1. cristobalite-like GeSe₂ in I-42d, #122, O incorporated on the Se sublattice, each chemical potential set to the energy per atom of the pure element: r2SCAN+rVV10 with HSE06 band edges (remark: not checked against measurements) formation energy for EF in the middle of the band gap -1.65 eV, most stable charge state with the Fermi level at midgap 0.00 e